Simulation summary

La2PtAu (R3m) by r2SCAN => ρλ perpendicular to the c-axis 22.28 10⁻¹⁶ Ω m², out-of-plane (c-axis) ρλ product 31.82 10⁻¹⁶ Ω m²
ordered Mg0.4Zn0.6S0.4Se0.6 (R3m) by HSE06 => ΔH_f -1.12 eV/atom
CaGe (Cmcm), -3% biaxial strain parallel to (001) by HSE06 => frequency of the lowest Γ-point optical mode (negative values denote imaginary frequencies) 101.9 cm^-1
YScPd2 (Fm-3m) by HSE06 => average volume per atom 19.8 A^3/atom
Rb2Na4Ag2SO3 (Pm) by PBEsol => ε_∞ (isotropic average) 3.714, orientationally averaged refractive index in the long-wavelength limit 1.927
TaAlSi (Fdd2) by PBEsol => electronic DOS in a window of about ±0.2 eV centered on the Fermi energy 0.309 states/eV per atom, arithmetic mean of the Voigt and Reuss shear moduli 101.4 GPa, aggregate Young's modulus Y (VRH) 253.6 GPa, Drude ħω_p (rms average over x, y and z) 4.243 eV, ρ_0λ averaged over transport directions 16.83 10⁻¹⁶ Ω m², Poisson's ratio ν_H in the Hill approximation 0.250
FeRuGa6 (Pmn21) by PBEsol+DMFT => highest long-lived on-site d-electron moment in the paramagnetic (PM) phase 0.071 μ_B, maximum instantaneous local moment of a d shell 1.675 μ_B
D022 VNi3 (I4/mmm), +1.5% biaxial strain in the (001) plane by HSE06 (remark: without LO-TO splitting) => ω_max(Γ) 270 cm^-1
ordered Sc0.4In0.4Al0.2N (R3m), at p = 4 GPa by r2SCAN+D3(BJ)-ATM => ε_∞ (isotropic average) 7.548, orientationally averaged refractive index in the long-wavelength limit 2.747, optical birefringence (extraordinary minus ordinary) -0.030
CaLa2Ir (R3m) by optB88-vdW => average volume per atom 35.3 A^3/atom
ScSeF (C2/m) by HSE06+D3 => lattice parameter a 9.401 Å, unit-cell parameter b 3.738 Å, lattice parameter c 6.385 Å, density ρ 4.428 g/cc, nearest-neighbor distance averaged over all atoms 2.335 Å, conventional-cell β 107.1 deg
ordered RhAsSe0.5S0.5 (P21) by GW (G₀W₀@r2SCAN) => calculated E_gap 1.81 eV